When the step in which adsorbed Al(CH3)3 and adsorbed NiCl2 react to give adsorbed Al(CH3)3Cl and adsorbed NiCl on Al-terminated Ni2Al3(10-11) is calculated with r2SCAN+rVV10//rev-vdW-DF2 (remark: the same calculation in rev-vdW-DF2 missed its lab check; further bonds break past the saddle), the activation barrier from the separately adsorbed reactants is 0.81 eV.
We ran r2SCAN on an In atom (bonded to 6 O; 2.78 Å from the defect) at interstitial H (charge +1; as a hydroxyl; nearest metals In at 2.5 Å, In at 2.6 Å, Zn at 2.7 Å, In at 2.8 Å and Zn at 2.9 Å) in amorphous indium zinc oxide with an atomic In:Zn ratio of 2:1 (remark: such values missed their lab check, which had only other elements; a learned potential made the glass) and found that its quadrupole coupling C_Q of ¹¹⁵In is 167 MHz and its field-gradient asymmetry η is 0.40.
When the band of the bend of OH bonded to Ga and Mo (mixed with the Mo-Cl stretch of Cl bonded to Mo; the lower in wavenumber of 2 such; one mode per cell) at the reacting site after the step O-H* + MoO2Cl2 → O-MoO2Cl* + HCl on amorphous InGaZnO4 surface carrying 6.9 × 10¹⁴ OH/cm² (cell area 1.2 nm²) is calculated with rev-vdW-DF2 (remark: not checked against measurements; one small patch, and a learned potential made the glass; the product may have lower forms; less sure, as it couples to atoms that were held), the infrared intensity (per cell, field normal to the surface) is 0.7 km/mol.
When the hydrogen-gallium pair (H_i–Ga_As) in gallium arsenide (total magnetic moment 1 μB for q = 0 and 0 μB for q = -1) is calculated with HSE06 (remark: from an extrapolated curve; such barriers missed their lab check, and real ones can be far lower), the classical capture barrier from the configuration-coordinate curves (hole capture at charge -1) is 0.15 eV.
We ran r2SCAN with semicore states on an O atom (bonded to 2 Ga and 2 Zn at 1.85 to 2.36 Å) in amorphous Ga-Zn oxide (Ga:Zn = 1:1) (defect-free, quenched sample 4) (remark: such values missed their lab check; a learned potential made the glass) and found that its quadrupole coupling C_Q of ¹⁷O is 3.65 MHz.
We ran transition-state theory on HSE06-D3(BJ)//r2SCAN+rVV10 with a ωB97M-V cluster correction on the reaction N-H* + Ta(OEt)5 → N-Ta(OEt)4* + EtOH (first ligand exchange) on (0001)-oriented beta-Si3N4 with surface concentrations of 6.0 NH2/nm2 and 6.0 NH/nm2 (1.50 nm² supercell) (remark: r2SCAN+rVV10 missed its lab check on barriers; the products lie above the transition state) and found that its log10 of the rate constant of crossing the barrier in s⁻¹ (from the adsorbed state, 100 °C) is 1.4, its log10 of the rate constant of crossing the barrier in s⁻¹ (from the adsorbed state, 200 °C) is 3.8, its log10 of the rate constant of crossing the barrier in s⁻¹ (from the adsorbed state, 300 °C) is 5.4 and its log10 of the rate constant of crossing the barrier in s⁻¹ (from the adsorbed state, 400 °C) is 6.5.
When the reaction HfCpCl* → Hf(Cp)* + Cl* on Hf/N-terminated HfN(100) is calculated with RPBE//rev-vdW-DF2 (remark: this method puts whole depositions too far uphill), the reaction energy (each species adsorbed separately) is 0.20 eV.
When RuCp2/IrO2(110), bare surface (coverage 0.83 × 10¹⁴ cm⁻², molecular state) is calculated with r2SCAN+rVV10 (remark: partly dissociated, with a bond stretched by over 18%; distant slab atoms move, so it may depend on the cell's size; the thin slab distorts), the deformation energy of the surface is 1.46 eV, the deformation energy of the adsorbate is 8.46 eV, the interaction energy of the deformed adsorbate and surface is -13.22 eV and the nonlocal dispersion term of the adsorption energy is -1.13 eV.